Computed values

compound & space group & case & theory & remark & result \\
\hline
γ-Zn3(PO4)2 & P21/c & temperature: 200 & Boltzmann equation in r2SCAN & - & directionally averaged lattice thermal conductivity κ$_{L}$ at 200 K from the r2SCAN phonon BTE 1.85 W/(m K); minimum over directions of the lattice thermal conductivity κ$_{l}$ at 200 K from r2SCAN Boltzmann transport 1.24 W/(m K); lattice thermal conductivity anisotropy ratio κ$_{max}$/κ$_{min}$ at 200 K (BTE, r2SCAN) 1.92; mean relative phonon linewidth at 200 K (BTE, r2SCAN) 3.29 %; ratio of coherence conductivity κ$_{c}$ to total lattice thermal conductivity κ$_{L}$ at 200 K (BTE with the r2SCAN functional) 17.87 % \\
C$_{6}$Cs$_{2}$K$_{4}$Pd$_{3}$ & C222$_{1}$ & temperature: 200 & Boltzmann equation in r2SCAN & - & directionally averaged lattice thermal conductivity κ$_{L}$ at 200 K from the r2SCAN phonon BTE 2.63 W/(m K); minimum over directions of the lattice thermal conductivity κ$_{l}$ at 200 K from r2SCAN Boltzmann transport 0.55 W/(m K); lattice thermal conductivity anisotropy ratio κ$_{max}$/κ$_{min}$ at 200 K (BTE, r2SCAN) 6.83; mean relative phonon linewidth at 200 K (BTE, r2SCAN) 2.89 %; ratio of coherence conductivity κ$_{c}$ to total lattice thermal conductivity κ$_{L}$ at 200 K (BTE with the r2SCAN functional) 35.52 % \\
TlPb6BiNiSi6O21 & R3c & temperature: 200 & Boltzmann equation in r2SCAN & without scattering by spins & directionally averaged lattice thermal conductivity κ$_{L}$ at 200 K from the r2SCAN phonon BTE 0.77 W/(m K); minimum over directions of the lattice thermal conductivity κ$_{l}$ at 200 K from r2SCAN Boltzmann transport 0.66 W/(m K); lattice thermal conductivity anisotropy ratio κ$_{max}$/κ$_{min}$ at 200 K (BTE, r2SCAN) 1.52 \\
Mg8CuAg7Sb8 & C2 & temperature: 200 & Boltzmann equation in r2SCAN+rVV10 & - & directionally averaged lattice thermal conductivity κ$_{L}$ at 200 K from the r2SCAN phonon BTE 0.80 W/(m K); minimum over directions of the lattice thermal conductivity κ$_{l}$ at 200 K from r2SCAN Boltzmann transport 0.74 W/(m K); lattice thermal conductivity anisotropy ratio κ$_{max}$/κ$_{min}$ at 200 K (BTE, r2SCAN) 1.16; mean relative phonon linewidth at 200 K (BTE, r2SCAN) 3.56 %; ratio of coherence conductivity κ$_{c}$ to total lattice thermal conductivity κ$_{L}$ at 200 K (BTE with the r2SCAN functional) 25.82 % \\